When an unsupported (100) nanosheet comprising 8 cationic layers of t-HfO2 (P42/nmc) (indexed on a 3.6 × 3.6 × 5.2 Å cell, with 5 H2O taken up on each face per 37 Å² cell) is calculated with one-shot HSE06 on r²SCAN+rVV10 orbitals and geometries (remark: this method missed its lab check; it may have no barrier to the lower form; some molecules are loosely bound and turn easily; sensitive to the arrangement of H; only metastable; the k-mesh can miss a band edge), the bulk-referenced ionization potential (average of the two surfaces) is 6.90 eV.

We ran r²SCAN+rVV10 on a free-standing (001) film of 6 cation layers cut from polar orthorhombic (Pca21) Hf0.5Zr0.5O2 (polar axis c, Hf and Zr in alternate planes, in-plane lattice relaxed, with areas as cut, with 1 × (OH⁻ added on the positive face and H⁺ added on the negative face) per 26 Å² cell) (remark: not checked against measurements; sensitive to the arrangement of H; the k-mesh can miss a band edge) and found that its ionisation energy of the positively polarised face is 6.48 eV, its IP (P⁻ surface) is 6.29 eV, its electron affinity χ of the positively poled surface is 2.62 eV, its E_ea (negatively polarised face) is 2.43 eV and its calculated band gap E_g (counting any surface states) is 3.86 eV.

When an isolated slab with 6 metal-atom layers built from bulk non-polar Pbcn ZrO2 in the (001) orientation (indexed on a 5.0 × 5.6 × 5.2 Å cell, with 2 H2O taken up on each face per 28 Å² cell) is calculated with HSE06 on r²SCAN+rVV10 geometries (remark: not checked against measurements; the Pbcn crystal isn't quite a minimum; it may have no barrier to the lower form; sensitive to the arrangement of H; only metastable; the k-mesh can miss a band edge), the energy from the valence band maximum to the vacuum level (average of both surfaces) is 7.64 eV, the electron affinity χ (two-surface average) is 1.59 eV and the calculated band gap E_g (counting any surface states) is 6.05 eV.